Relaxed structures from a DFT study of these cases:
- a 2-atom Pd cluster on α-cristobalite SiO2(101) with 2.4 OSiMe3 and 2.4 OH per nm²
- a single Pd adatom on α-cristobalite SiO2(101) with 2.4 OSiMe3 and 2.4 OH per nm²
- a 3-atom Pd cluster on α-cristobalite SiO2(101) with 2.4 OSiMe3 and 2.4 OH per nm²
- a 4-atom Pd cluster on α-cristobalite SiO2(101) with 2.4 OSiMe3 and 2.4 OH per nm²
- a 5-atom Pd cluster on α-cristobalite SiO2(101) with 2.4 OSiMe3 and 2.4 OH per nm²
- a 6-atom Pd cluster on α-cristobalite SiO2(101) with 2.4 OSiMe3 and 2.4 OH per nm²

They can include metastable forms and reference structures, such as a clean host or a free molecule. Learned potentials proposed many of the starting structures, and made any amorphous part.

A slab (C12H48O64Pd4Si36, net moment 2 μB), relaxed in r2SCAN+rVV10 with the first 40 atoms held:
164
Lattice="12.8567 0 0 -2.0524 12.6918 0 0 0 30.6" pbc="T T F"
H 7.08 2.814 2
H 3.353 5.987 2
H -0.375 9.16 2
H 8.755 12.333 2
H 1.73 0.184 2.474
H 10.859 3.357 2.474
H 7.132 6.53 2.474
H 3.405 9.703 2.474
O 5.86 1.102 3.332
O 2.133 4.275 3.332
O 11.262 7.448 3.332
O 7.535 10.621 3.332
Si 6.589 2.542 3.355
Si 2.862 5.715 3.355
Si -0.866 8.888 3.355
Si 8.264 12.061 3.355
Si 2.254 0.294 3.843
O 9.266 0.518 3.774
Si 11.383 3.467 3.843
O 5.539 3.691 3.774
Si 7.656 6.64 3.843
O 1.812 6.864 3.774
Si 3.929 9.813 3.843
O 10.942 10.037 3.774
O 0 2.816 3.898
O 9.129 5.989 3.898
O 5.402 9.162 3.898
O 1.675 12.335 3.898
Si 5.232 0.017 4.345
O 2.383 1.84 4.29
Si 1.505 3.19 4.345
O 11.512 5.013 4.29
Si 10.634 6.363 4.345
O 7.785 8.186 4.29
Si 6.907 9.536 4.345
O 4.058 11.358 4.29
O 7.806 2.577 4.414
O 4.078 5.75 4.414
O 0.351 8.923 4.414
O 9.48 12.096 4.414
Si 9.103 1.722 4.836
Si 5.376 4.892 4.849
Si 1.649 8.069 4.84
O 10.41 2.671 4.868
O 6.681 5.846 4.867
O 2.957 9.016 4.867
Si 10.777 11.231 4.853
O -0.776 12.189 4.868
O 1.565 3.858 5.82
O 10.674 7.001 5.829
O 6.942 10.163 5.841
O 5.245 0.608 5.85
O 8.882 1.123 6.314
O 5.188 4.303 6.341
O 1.422 7.486 6.323
O 10.585 10.609 6.338
O 0.421 1.956 7.132
Si 1.088 3.423 7.298
O 9.492 5.163 7.251
Si 10.206 6.614 7.322
O 5.82 8.306 7.286
Si 6.479 9.78 7.339
Si 4.8 0.236 7.362
O 2.096 11.45 7.371
O 11.073 0.606 7.704
O 3.608 6.938 7.696
Si 9.581 1.215 7.762
O 7.327 3.77 7.828
Si 5.826 4.368 7.825
Si 2.114 7.543 7.778
O -0.132 10.081 7.841
Si -1.614 10.711 7.815
O 3.715 1.312 7.877
O -0.035 4.439 7.865
O 9.15 7.71 7.857
O 5.389 10.84 7.888
Si 12.575 0.943 8.173
O -1.502 12.266 8.245
O 6.09 0.331 8.331
O 9.705 2.743 8.276
O 2.315 3.451 8.34
Si 8.839 4.109 8.292
O 11.477 6.623 8.315
Si 5.075 7.272 8.285
O 5.919 5.896 8.365
O 2.206 9.046 8.366
O 7.729 9.841 8.36
Si 1.356 10.433 8.397
O 8.698 0.343 8.78
O 4.905 3.496 8.816
Si -0.123 5.741 8.822
O 1.229 6.623 8.759
Si 5.293 12.146 8.842
Si 3.572 2.576 8.872
Si 8.963 8.944 8.886
O 10.308 9.875 8.857
O -0.216 1.624 9.662
O 8.942 4.662 9.811
O 5.018 7.861 9.797
H 12.132 2.417 9.864
H 4.601 8.718 9.936
O 1.361 11.056 9.881
H 8.351 5.366 10.093
O 3.322 2.093 10.381
O -0.315 5.296 10.358
H -0.27 8.334 10.393
O 8.702 8.383 10.36
H 0.528 11.143 10.398
O 5.117 11.71 10.38
H 7.624 2.119 10.714
H 10.913 7.847 10.779
H 5.909 1.749 10.925
H 6.703 6.123 11.015
Pd -1.649 10.447 11.069
H 3.841 5.044 11.232
C -0.932 7.938 11.172
Pd 0.655 0.348 11.349
H 6.447 9.981 11.276
C 6.891 1.675 11.394
H 0.879 3.618 11.473
H 2.077 6.945 11.51
H 7.735 12.294 11.477
H 5.231 4.075 11.712
Si -0.284 6.277 11.713
Si 7.978 8.108 11.833
Si 5.298 12.603 11.776
Si 3.173 2.736 11.908
C 7.332 6.358 11.88
C 4.19 4.299 11.952
H 8.108 5.6 12.001
H -0.922 8.633 12.032
C 6.553 9.271 12.095
H 5.615 8.719 12.182
H 6.887 2.283 12.302
C 1.377 3.057 12.263
C 1.447 6.574 12.323
C 7.103 12.627 12.333
H 0.818 2.112 12.434
Pd 9.466 11.893 12.549
H 9.434 0.957 12.602
H 10.48 5.316 12.582
H 3.183 11.722 12.657
H 1.927 5.698 12.751
H 6.677 6.269 12.752
H 4.167 4.761 12.943
H 3.285 0.54 12.986
C 11.499 5.419 12.962
H 6.704 9.834 13.017
C 4.207 11.779 13.031
H 1.415 7.353 13.091
H 4.843 1.377 13.174
C 3.764 1.51 13.167
H 1.28 3.614 13.199
H 11.881 4.414 13.152
H 10.026 7.629 13.178
C 9.202 8.34 13.208
H 9.624 9.355 13.194
H 4.554 10.761 13.212
H 7.246 11.973 13.204
Pd -0.984 11.473 13.274
H 11.46 5.95 13.914
H 4.194 12.308 13.986
H 3.456 1.842 14.163
H 8.677 8.203 14.159

A slab (C12H48O64Pd4Si36, net moment 2 μB), relaxed in r2SCAN+rVV10 with the first 40 atoms held:
164
Lattice="12.8567 0 0 -2.0524 12.6918 0 0 0 30.6" pbc="T T F"
H 7.08 2.814 2
H 3.353 5.987 2
H -0.375 9.16 2
H 8.755 12.333 2
H 1.73 0.184 2.474
H 10.859 3.357 2.474
H 7.132 6.53 2.474
H 3.405 9.703 2.474
O 5.86 1.102 3.332
O 2.133 4.275 3.332
O 11.262 7.448 3.332
O 7.535 10.621 3.332
Si 6.589 2.542 3.355
Si 2.862 5.715 3.355
Si -0.866 8.888 3.355
Si 8.264 12.061 3.355
Si 2.254 0.294 3.843
O 9.266 0.518 3.774
Si 11.383 3.467 3.843
O 5.539 3.691 3.774
Si 7.656 6.64 3.843
O 1.812 6.864 3.774
Si 3.929 9.813 3.843
O 10.942 10.037 3.774
O 0 2.816 3.898
O 9.129 5.989 3.898
O 5.402 9.162 3.898
O 1.675 12.335 3.898
Si 5.232 0.017 4.345
O 2.383 1.84 4.29
Si 1.505 3.19 4.345
O 11.512 5.013 4.29
Si 10.634 6.363 4.345
O 7.785 8.186 4.29
Si 6.907 9.536 4.345
O 4.058 11.358 4.29
O 7.806 2.577 4.414
O 4.078 5.75 4.414
O 0.351 8.923 4.414
O 9.48 12.096 4.414
Si 9.103 1.722 4.835
Si 5.376 4.892 4.849
Si 1.648 8.069 4.839
O 10.41 2.671 4.868
O 6.681 5.846 4.866
O 2.957 9.016 4.867
Si 10.777 11.23 4.854
O -0.776 12.188 4.868
O 1.566 3.859 5.82
O 10.672 7.005 5.828
O 6.939 10.165 5.84
O 5.248 0.604 5.852
O 8.881 1.121 6.311
O 5.189 4.3 6.339
O 1.42 7.484 6.321
O 10.588 10.607 6.339
O 0.442 1.943 7.128
O 9.511 5.153 7.242
Si 1.103 3.412 7.298
Si 10.218 6.606 7.323
O 5.838 8.294 7.282
Si 6.488 9.772 7.339
Si 4.813 0.222 7.365
O 2.112 11.435 7.369
O 11.084 0.605 7.683
O 3.618 6.936 7.675
Si 9.591 1.208 7.754
O 7.339 3.768 7.814
Si 5.836 4.359 7.82
Si 2.122 7.534 7.772
O -0.125 10.078 7.838
Si -1.609 10.704 7.816
O 3.727 1.292 7.888
O -0.025 4.414 7.882
O 9.162 7.69 7.88
O 5.397 10.82 7.906
Si 12.582 0.937 8.166
O 6.106 0.316 8.332
O 9.712 2.734 8.273
O 2.335 3.441 8.333
Si 8.85 4.102 8.283
O 11.498 6.612 8.303
Si 5.082 7.263 8.276
O 7.747 9.835 8.347
O -1.501 12.257 8.252
O 5.923 5.886 8.366
O 2.208 9.032 8.37
Si 1.365 10.424 8.395
O 8.716 0.329 8.773
O 4.924 3.479 8.811
Si -0.109 5.729 8.823
O 1.249 6.601 8.752
Si 5.31 12.135 8.849
Si 3.588 2.565 8.873
Si 8.97 8.938 8.894
O 10.318 9.865 8.862
O -0.222 1.619 9.655
H 12.176 2.447 9.837
O 8.952 4.658 9.8
O 5.011 7.853 9.786
H 4.593 8.71 9.919
O 1.373 11.052 9.878
H 8.367 5.37 10.077
O 3.335 2.094 10.385
O -0.307 5.3 10.363
H -0.285 8.334 10.355
O 8.689 8.396 10.371
H 0.542 11.142 10.398
O 5.143 11.716 10.393
H 7.676 2.131 10.719
H 10.911 7.845 10.781
H 5.958 1.77 10.921
H 6.744 6.084 11.048
Pd -1.631 10.46 11.075
H 3.861 5.051 11.203
C -0.928 7.947 11.153
Pd 0.697 0.363 11.334
C 6.937 1.691 11.396
H 6.413 9.963 11.359
H 9.828 0.134 11.473
H 0.9 3.641 11.478
H 2.097 6.95 11.474
H 5.25 4.087 11.699
Si -0.266 6.296 11.707
Si 7.981 8.096 11.847
Si 5.328 12.616 11.783
Si 3.192 2.752 11.908
C 4.208 4.316 11.933
C 7.387 6.328 11.9
H 8.181 5.586 11.999
H -0.905 8.655 12.004
H 5.587 8.607 12.121
C 6.506 9.193 12.123
H 6.929 2.303 12.303
C 1.397 3.073 12.264
C 1.47 6.6 12.298
C 7.123 12.627 12.343
H 0.836 2.129 12.429
H 10.508 5.343 12.61
Pd 9.521 11.926 12.573
H 1.948 5.729 12.741
H 3.208 11.756 12.669
H 6.753 6.222 12.785
H 7.384 11.66 12.807
H 4.184 4.79 12.917
H 3.319 0.565 13.001
C 11.53 5.454 12.978
C 4.233 11.805 13.043
H 9.311 0.74 13.071
H 1.448 7.394 13.051
H 6.591 9.682 13.095
H 4.873 1.411 13.176
C 3.793 1.538 13.174
H 1.302 3.625 13.203
H 11.915 4.453 13.183
H 10.052 7.688 13.178
C 9.208 8.375 13.21
H 9.605 9.401 13.183
H 4.57 10.784 13.226
Pd -0.924 11.496 13.262
H 11.499 6.003 13.921
H 4.223 12.336 13.996
H 3.488 1.876 14.169
H 8.698 8.233 14.168

A slab (C12H48O64Pd4Si36, net moment 2 μB), relaxed in r2SCAN+rVV10 with the first 40 atoms held:
164
Lattice="12.8567 0 0 -2.0524 12.6918 0 0 0 30.6" pbc="T T F"
H 7.08 2.814 2
H 3.353 5.987 2
H -0.375 9.16 2
H 8.755 12.333 2
H 1.73 0.184 2.474
H 10.859 3.357 2.474
H 7.132 6.53 2.474
H 3.405 9.703 2.474
O 5.86 1.102 3.332
O 2.133 4.275 3.332
O 11.262 7.448 3.332
O 7.535 10.621 3.332
Si 6.589 2.542 3.355
Si 2.862 5.715 3.355
Si -0.866 8.888 3.355
Si 8.264 12.061 3.355
Si 2.254 0.294 3.843
O 9.266 0.518 3.774
Si 11.383 3.467 3.843
O 5.539 3.691 3.774
Si 7.656 6.64 3.843
O 1.812 6.864 3.774
Si 3.929 9.813 3.843
O 10.942 10.037 3.774
O 0 2.816 3.898
O 9.129 5.989 3.898
O 5.402 9.162 3.898
O 1.675 12.335 3.898
Si 5.232 0.017 4.345
O 2.383 1.84 4.29
Si 1.505 3.19 4.345
O 11.512 5.013 4.29
Si 10.634 6.363 4.345
O 7.785 8.186 4.29
Si 6.907 9.536 4.345
O 4.058 11.358 4.29
O 7.806 2.577 4.414
O 4.078 5.75 4.414
O 0.351 8.923 4.414
O 9.48 12.096 4.414
Si 9.101 1.724 4.832
Si 1.648 8.068 4.839
O 10.412 2.667 4.868
Si 5.376 4.892 4.851
O 6.681 5.845 4.865
O 2.957 9.013 4.866
Si 10.78 11.231 4.853
O -0.777 12.193 4.866
O 5.26 0.625 5.843
O 1.573 3.847 5.824
O 10.686 6.982 5.835
O 6.926 10.143 5.855
O 8.837 1.142 6.307
O 5.186 4.308 6.346
O 1.409 7.479 6.318
O 10.611 10.6 6.332
O 0.383 1.958 7.122
O 9.474 5.132 7.229
Si 4.791 0.225 7.339
Si 1.071 3.414 7.293
Si 10.184 6.585 7.315
O 5.775 8.284 7.279
O 2.083 11.441 7.283
Si 6.455 9.749 7.353
O 11.028 0.6 7.639
Si 9.542 1.211 7.749
O 3.569 6.908 7.717
Si 5.801 4.366 7.84
O -0.043 4.451 7.835
Si 2.085 7.54 7.778
O 9.111 7.674 7.821
Si -1.628 10.706 7.828
O 3.704 1.301 7.853
O 7.301 3.767 7.86
O -0.131 10.115 7.907
O 5.369 10.803 7.927
Si 12.514 0.942 8.144
O -1.559 12.269 8.242
O 6.06 0.293 8.337
O 9.669 2.727 8.305
Si 8.82 4.104 8.298
O 11.425 6.592 8.347
Si 5.036 7.263 8.295
O 2.205 9.047 8.345
O 2.278 3.416 8.357
O 5.888 5.892 8.389
O 7.695 9.781 8.389
Si 1.388 10.456 8.372
O 8.67 0.324 8.759
O 4.868 3.491 8.819
Si -0.149 5.728 8.82
O 1.177 6.65 8.767
O 10.291 9.834 8.818
Si 3.55 2.55 8.865
Si 8.964 8.903 8.867
Si 5.269 12.125 8.858
O 12.516 1.609 9.639
H 12.043 2.428 9.82
O 8.941 4.692 9.805
O 4.973 7.876 9.799
O 1.544 11.142 9.816
H 4.481 8.693 9.926
H 8.439 5.483 10.026
O -0.313 5.229 10.345
O 8.769 8.293 10.337
O 3.306 2.036 10.366
O 5.128 11.756 10.42
H -0.196 8.238 10.538
H 0.815 11.232 10.476
H 7.414 2.215 10.559
H 10.955 7.804 10.859
H 6.601 6.203 10.951
Pd 0.74 0.167 11.127
H 5.828 1.673 11.103
H 6.348 9.81 11.097
H 7.871 12.251 11.124
C -0.899 7.835 11.282
Pd -1.287 10.293 11.273
C 6.882 1.727 11.38
H 0.922 3.532 11.524
H 3.855 4.858 11.519
H 2.074 6.776 11.605
Si 7.566 0.033 11.725
H 9.746 1.232 11.69
Si -0.295 6.133 11.747
C 7.193 6.415 11.844
Si 8.006 8.094 11.801
C 9.437 0.206 11.898
Si 3.148 2.523 11.944
H 5.237 3.852 11.932
H 7.9 5.599 12.015
C 6.761 9.444 12.035
Pd 9.533 11.62 12.039
C 4.192 4.049 12.173
H -0.876 8.465 12.197
H 0.759 1.958 12.348
H 6.979 2.371 12.258
C 1.357 2.886 12.288
H 3.839 0.209 12.419
C 1.429 6.382 12.396
H 10.437 5.165 12.522
H 7.239 10.287 12.545
H 6.49 6.398 12.683
H 5.932 9.105 12.659
H 1.893 5.485 12.797
Pd 0.12 11.735 12.829
C 11.449 5.232 12.929
H 7.728 12.641 12.917
H 3.71 11.668 13.032
C 3.697 1.114 13.053
H 11.811 4.213 13.078
H 4.145 4.415 13.202
H 1.398 7.131 13.192
H 9.959 7.414 13.215
C 9.223 8.216 13.199
H 9.759 9.175 13.167
C 4.737 11.977 13.238
H 1.252 3.372 13.263
H 4.634 1.28 13.588
H 5.285 11.107 13.597
H 2.913 0.917 13.809
H 11.398 5.716 13.907
H 6.764 0.019 14.048
H 8.667 8.176 14.141

A slab (C12H48O64Pd4Si36, net moment 2 μB), relaxed in r2SCAN+rVV10 with the first 40 atoms held:
164
Lattice="12.8567 0 0 -2.0524 12.6918 0 0 0 30.6" pbc="T T F"
H 7.08 2.814 2
H 3.353 5.987 2
H -0.375 9.16 2
H 8.755 12.333 2
H 1.73 0.184 2.474
H 10.859 3.357 2.474
H 7.132 6.53 2.474
H 3.405 9.703 2.474
O 5.86 1.102 3.332
O 2.133 4.275 3.332
O 11.262 7.448 3.332
O 7.535 10.621 3.332
Si 6.589 2.542 3.355
Si 2.862 5.715 3.355
Si -0.866 8.888 3.355
Si 8.264 12.061 3.355
Si 2.254 0.294 3.843
O 9.266 0.518 3.774
Si 11.383 3.467 3.843
O 5.539 3.691 3.774
Si 7.656 6.64 3.843
O 1.812 6.864 3.774
Si 3.929 9.813 3.843
O 10.942 10.037 3.774
O 0 2.816 3.898
O 9.129 5.989 3.898
O 5.402 9.162 3.898
O 1.675 12.335 3.898
Si 5.232 0.017 4.345
O 2.383 1.84 4.29
Si 1.505 3.19 4.345
O 11.512 5.013 4.29
Si 10.634 6.363 4.345
O 7.785 8.186 4.29
Si 6.907 9.536 4.345
O 4.058 11.358 4.29
O 7.806 2.577 4.414
O 4.078 5.75 4.414
O 0.351 8.923 4.414
O 9.48 12.096 4.414
Si 9.104 1.723 4.834
Si 5.376 4.892 4.85
Si 1.648 8.068 4.84
O 10.411 2.672 4.868
O 6.681 5.846 4.866
O 2.957 9.016 4.867
Si 10.777 11.231 4.854
O -0.776 12.189 4.868
O 5.245 0.611 5.848
O 1.569 3.854 5.821
O 10.676 7.001 5.829
O 6.932 10.16 5.843
O 8.882 1.122 6.31
O 5.19 4.303 6.342
O 1.421 7.484 6.323
O 10.587 10.609 6.338
O 0.425 1.956 7.147
O 9.488 5.163 7.241
Si 1.093 3.423 7.299
Si 10.204 6.612 7.321
O 5.811 8.31 7.301
Si 6.474 9.784 7.346
Si 4.799 0.24 7.359
O 2.098 11.453 7.368
O 11.076 0.605 7.696
O 3.603 6.934 7.702
Si 9.586 1.218 7.755
O 7.327 3.77 7.834
Si 5.827 4.369 7.827
Si 2.11 7.543 7.779
O -0.129 10.082 7.839
Si -1.612 10.708 7.816
O 3.715 1.318 7.87
O -0.033 4.44 7.858
O 9.147 7.707 7.856
O 5.389 10.843 7.906
Si 12.574 0.939 8.18
O 6.09 0.338 8.327
O 9.711 2.746 8.266
O 2.315 3.455 8.346
Si 8.842 4.11 8.288
O 11.47 6.615 8.319
Si 5.068 7.271 8.294
O -1.506 12.26 8.253
O 5.92 5.898 8.365
O 2.208 9.046 8.363
O 7.733 9.843 8.356
Si 1.36 10.435 8.395
O 8.699 0.351 8.773
O 4.905 3.5 8.818
Si -0.125 5.737 8.821
O 1.221 6.629 8.762
Si 5.293 12.159 8.846
Si 3.574 2.578 8.872
Si 8.964 8.943 8.883
O 10.313 9.867 8.856
O -0.233 1.6 9.679
O 8.956 4.667 9.804
O 5.006 7.847 9.812
H 12.228 2.461 9.856
O 1.37 11.064 9.876
H 4.545 8.678 9.962
H 8.351 5.356 10.095
O 3.324 2.086 10.377
O -0.311 5.269 10.351
H -0.304 8.302 10.414
O 8.701 8.388 10.358
H 0.544 11.12 10.409
O 5.12 11.76 10.395
H 7.593 2.212 10.646
H 10.884 7.79 10.787
H 6.69 6.128 10.948
H 5.922 1.767 11
Pd -1.604 10.409 11.073
C -0.966 7.892 11.187
H 6.316 9.865 11.206
Pd 0.684 0.31 11.347
H 3.833 5.018 11.278
H 9.795 0.852 11.439
C 6.942 1.742 11.388
H 0.894 3.595 11.506
H 2.055 6.923 11.535
Si -0.301 6.235 11.718
Si 5.441 12.69 11.742
H 5.231 4.057 11.751
C 7.288 6.359 11.835
Si 7.963 8.099 11.821
H 7.746 11.779 11.755
Si 3.182 2.697 11.918
C 4.187 4.266 11.989
H 8.055 5.596 11.984
C 9.349 0.066 12.05
H -0.972 8.58 12.054
C 6.574 9.3 12.1
H 6.981 2.359 12.29
C 1.387 3.012 12.285
C 1.423 6.54 12.341
H 0.82 2.068 12.435
H 5.675 8.776 12.432
H 10.467 5.24 12.559
Pd 9.561 11.84 12.631
H 6.602 6.271 12.683
H 1.907 5.662 12.763
H 3.369 0.46 12.895
C 11.481 5.353 12.95
H 6.859 10.01 12.878
H 3.464 11.777 12.865
H 4.154 4.714 12.986
H 9.542 0.293 13.109
C 3.794 1.441 13.139
H 11.873 4.351 13.137
H 1.383 7.31 13.117
C 4.509 11.916 13.149
H 4.879 1.36 13.169
H 1.293 3.551 13.232
H 9.975 7.541 13.193
C 9.179 8.284 13.209
H 9.64 9.283 13.197
Pd -0.861 11.435 13.257
H 4.916 10.94 13.409
H 11.427 5.878 13.906
H 4.536 12.543 14.042
H 3.444 1.706 14.141
H 8.638 8.173 14.155

A slab (C12H48O64Pd4Si36, net moment 2 μB), relaxed in r2SCAN+rVV10 with the first 40 atoms held:
164
Lattice="12.8567 0 0 -2.0524 12.6918 0 0 0 30.6" pbc="T T F"
H 7.08 2.814 2
H 3.353 5.987 2
H -0.375 9.16 2
H 8.755 12.333 2
H 1.73 0.184 2.474
H 10.859 3.357 2.474
H 7.132 6.53 2.474
H 3.405 9.703 2.474
O 5.86 1.102 3.332
O 2.133 4.275 3.332
O 11.262 7.448 3.332
O 7.535 10.621 3.332
Si 6.589 2.542 3.355
Si 2.862 5.715 3.355
Si -0.866 8.888 3.355
Si 8.264 12.061 3.355
Si 2.254 0.294 3.843
O 9.266 0.518 3.774
Si 11.383 3.467 3.843
O 5.539 3.691 3.774
Si 7.656 6.64 3.843
O 1.812 6.864 3.774
Si 3.929 9.813 3.843
O 10.942 10.037 3.774
O 0 2.816 3.898
O 9.129 5.989 3.898
O 5.402 9.162 3.898
O 1.675 12.335 3.898
Si 5.232 0.017 4.345
O 2.383 1.84 4.29
Si 1.505 3.19 4.345
O 11.512 5.013 4.29
Si 10.634 6.363 4.345
O 7.785 8.186 4.29
Si 6.907 9.536 4.345
O 4.058 11.358 4.29
O 7.806 2.577 4.414
O 4.078 5.75 4.414
O 0.351 8.923 4.414
O 9.48 12.096 4.414
Si 9.103 1.722 4.834
Si 5.376 4.892 4.85
Si 1.648 8.068 4.84
O 10.41 2.671 4.868
O 6.681 5.847 4.867
O 2.957 9.016 4.867
Si 10.777 11.231 4.854
O -0.777 12.19 4.868
O 5.247 0.611 5.849
O 1.568 3.855 5.821
O 10.675 7.003 5.828
O 6.934 10.161 5.842
O 8.88 1.119 6.309
O 5.191 4.301 6.341
O 1.421 7.484 6.323
O 10.588 10.61 6.34
O 0.429 1.954 7.145
O 9.494 5.164 7.242
Si 1.096 3.421 7.3
Si 10.208 6.613 7.322
O 5.819 8.308 7.301
Si 6.479 9.783 7.345
Si 4.804 0.237 7.361
O 2.103 11.45 7.367
O 11.078 0.601 7.688
O 3.608 6.933 7.695
Si 9.589 1.215 7.752
O 7.332 3.767 7.83
Si 5.832 4.366 7.824
Si 2.115 7.541 7.777
O -0.127 10.083 7.843
Si -1.611 10.709 7.818
O 3.717 1.311 7.875
O -0.03 4.433 7.867
O 9.153 7.706 7.865
O 5.393 10.84 7.905
Si 12.574 0.938 8.177
O 6.094 0.335 8.329
O 9.717 2.744 8.261
O 2.322 3.453 8.343
Si 8.847 4.106 8.284
O 11.479 6.617 8.315
Si 5.073 7.267 8.29
O -1.503 12.261 8.255
O 5.924 5.894 8.363
O 2.21 9.043 8.365
O 7.738 9.845 8.355
Si 1.364 10.433 8.395
O 8.704 0.35 8.773
O 4.912 3.494 8.816
Si -0.121 5.736 8.822
O 1.229 6.623 8.76
Si 5.298 12.156 8.847
Si 3.579 2.574 8.872
Si 8.966 8.946 8.888
O 10.315 9.87 8.862
O -0.242 1.603 9.674
H 12.204 2.458 9.848
O 8.961 4.656 9.803
O 5.009 7.841 9.809
O 1.377 11.062 9.877
H 4.559 8.678 9.959
H 8.361 5.348 10.097
O 3.329 2.089 10.38
O -0.311 5.283 10.357
H -0.297 8.318 10.39
O 8.697 8.397 10.364
H 0.55 11.13 10.408
O 5.131 11.751 10.395
H 7.625 2.196 10.673
H 10.894 7.815 10.789
H 5.939 1.773 10.987
H 6.718 6.106 10.987
Pd -1.601 10.43 11.079
H 3.846 5.031 11.249
C -0.95 7.916 11.175
H 6.329 9.88 11.243
Pd 0.681 0.332 11.346
H 9.807 0.714 11.426
C 6.95 1.732 11.398
H 0.9 3.614 11.494
H 2.081 6.911 11.494
H 5.241 4.069 11.729
Si -0.284 6.263 11.713
Si 7.968 8.098 11.83
Si 5.42 12.671 11.755
Si 3.189 2.719 11.914
C 7.335 6.343 11.858
C 4.198 4.286 11.967
H 8.119 5.593 11.983
H -0.941 8.611 12.036
H 7.686 11.696 11.98
C 9.316 0.028 12.119
C 6.538 9.252 12.108
H 6.977 2.344 12.303
C 1.394 3.039 12.278
C 1.448 6.567 12.316
H 5.63 8.689 12.334
H 0.829 2.097 12.438
H 10.487 5.294 12.594
H 6.673 6.241 12.724
Pd 9.579 11.851 12.658
H 1.922 5.698 12.768
H 3.4 11.78 12.811
H 3.349 0.501 12.937
H 4.17 4.744 12.959
C 11.508 5.401 12.967
H 6.752 9.903 12.957
H 9.477 0.386 13.144
H 1.422 7.365 13.064
C 4.441 11.886 13.123
H 4.88 1.377 13.167
C 3.797 1.479 13.152
H 1.301 3.587 13.22
H 11.894 4.398 13.16
H 10.006 7.612 13.19
C 9.185 8.327 13.211
H 9.615 9.341 13.192
Pd -0.836 11.464 13.252
H 4.819 10.893 13.361
H 11.473 5.937 13.918
H 4.46 12.485 14.036
H 3.468 1.773 14.153
H 8.656 8.201 14.161
